First-principles data

Formula; System; Functional; Remark; ¹⁷O quadrupolar coupling constant C_Q [MHz]
low-density amorphous structure of InGaZnO4 at 5.24 grams per cubic centimetre; O atom (bonded to 1 In, 1 Ga and 1 Zn at 1.87 to 2.12 Å), quenched structure 1, no defects; HSE06 on r2SCAN geometries; "such values missed their lab check; a learned potential made the glass"; 4.98